{"formula": "GaAuO₂", "sg": "P6₃/mmc", "xc": "PBEsol", "remark": "doubtful", "density of states within about 0.2 eV of the Fermi level [states/eV per atom]": 0.038}